Computed values

compound & space group & case & method & calculated electronic band gap [eV] \\
\hline
Sn$_{4}$Ge$_{3}$ (001) surface & C2/m, No. 12 & 18.5 Å film & r2SCAN & 0.00 \\